Calculated properties

With a mean-field microkinetic model on r2SCAN+rVV10//rev-vdW-DF2 (worse than guessing on published processes), we obtain for thermal CoSi₂ ALD on Si-terminated CoSi₂(111) with the β-diketonate precursor Co(acac)2 followed in turn by the co-reactants Si₂Cl₆ and H₂ (doses: 10 Pa for 2 s then 100 Pa for 10 s then 100 Pa for 10 s, with 5 s purges, acac: acetylacetonate) (remark: this model missed its lab check; growth from the precursor alone may be false; the model has no sink for the precursor's carbon, so any that stays limits growth; the precursor may be bound too weakly, as this method favours another spin; saturation is unsure, as dense layers rebuild the surface; no growth of CoSi2, with solid SiO2 favoured; that may be false, as this functional puts deposition too far uphill; not yet steady) a net Co growth per cycle (200 °C) of 0.0091 atoms/nm² and a net Si growth per cycle (200 °C) of 0.0089 atoms/nm².

Calculations on thermal ALD of Co on Co(0001) from Co(CH2CHCH2)(CO)3, then NH3 (doses: 10 Pa for 2 s then 100 Pa for 10 s, with 5 s purges) with a mean-field microkinetic model on r2SCAN+rVV10//rev-vdW-DF2 (worse than guessing on published processes) (remark: this model missed its lab check; the model has no sink for the precursor's carbon, so any that stays limits growth; saturation is unsure, as dense layers rebuild the surface; unlimited, CVD-like growth from an endless supply of gas, with solid C favoured; the precursor alone deposits more if its residues can form a compound) yield a net Co growth per cycle (300 °C) of 9.1 atoms/nm² and a net Co growth per cycle (400 °C) of 24 atoms/nm².